Calculated properties

Q: What does r2SCAN give for Zn4Rh3Mn (P4/mmm)?
A: The ρλ product along the least favorable axis is 26.2 ×10⁻¹⁶ Ω m² and the spin polarisation of the current is 26 %.

Q: What does r2SCAN give for ordered Cs0.25K0.75Au (R-3m)?
A: The shortest K–Au bond length is 3.34 Å and the shortest Cs–Au bond length is 3.55 Å.

Q: What does r²SCAN+rVV10 give for Ga2La6NF (Fm-3m)?
A: The interband imaginary permittivity ε″ at 3 eV is 6.5 and the interband imaginary permittivity ε″ at 5 eV is 7.8.

Q: What does r2SCAN give for Sc4PS3 (I4/mmm)?
A: The bulk modulus is 104 GPa.

Q: What does HSE06 give for AlBi2S4I (C2/m)?
A: The computed band gap E_g is 2.27 eV.

Q: What does r2SCAN give for Rh2Sr3P (R-3c)?
A: The ⟨q_Bader⟩(Sr) is 1.30 e, the ⟨q_Bader⟩(Rh) is -1.39 e and the ⟨q_Bader⟩(P) is -1.11 e.

Q: What does r2SCAN give for Al5CuNi4 (P4/mmm)?
A: The ħω_p (intraband, unscreened) is 6.46 eV, the unscreened plasma energy (minimum over polarisation directions) is 5.81 eV, the lowest plasmon energy ħω_pl is 17.78 eV, the solar energy absorption of an opaque layer is 37 %, the visible light transmittance of a 10 nm film is 26 % and the width of the hyperbolic frequency range is 0.00 eV.

Q: What does r2SCAN give for AlSc3C3 (Pmma)?
A: The atomic volume is 14.7 Å³ per atom.

Q: What does r2SCAN give for Al4MnLa (Cmcm)?
A: The magnetic moment per atom is 0.00 μB per atom.

Q: What does r2SCAN give for Pb2Na2O3 (C2/m)?
A: The band gap E_g neglecting spin-orbit coupling (r2SCAN) is 1.92 eV.

Q: What does r2SCAN give for Cu4SrSi2 (Cmmm)?
A: The absorption cross section per unit volume of a small sphere in water from 400 to 700 nm is 23 μm²/μm³ and the absorption cross section per unit volume of a small sphere in water from 700 to 1350 nm is 8.1 μm²/μm³.

Q: What does r2SCAN give for HgAg2CsF8 (P-1)?
A: The μ_0M is 0.055 T and the spin polarisation P(E_F) is 100 %.